| formula | symmetry | method | N(E) within ~0.2 eV of E_F [states/eV per atom] |
|---|---|---|---|
| Mo3Rh4Ir | Cmm2, orthorhombic | r²SCAN+rVV10 | 0.886 |